First-principles data

With DD-RSH-CAM, we obtain for phosphorus in an interstitial position (Pᵢ) in AlN (remark: the guest may have taken a host atom's site) a d_min(P–Al), q = -3 of 2.08 Å. With HSE06 hybrid DFT, we obtain for phosphorus in an interstitial position (Pᵢ) in YAG (Al₅Y₃O₁₂) in Ia3̄d (remark: the guest may have taken a host atom's site) a d_min(P–Al), q = -3 of 2.19 Å. Calculations on phosphorus in an interstitial position (Pᵢ) in AlAs with DD-RSH-CAM yield a d_min(P–Al), q = -1 of 2.23 Å. Calculations on phosphorus in an interstitial position (Pᵢ) in AlSb with r²SCAN+rVV10 yield a d_min(P–Al), q = +1 of 2.23 Å, a d_min(P–Al), q = 0 of 2.32 Å and a d_min(P–Al), q = -1 of 2.26 Å.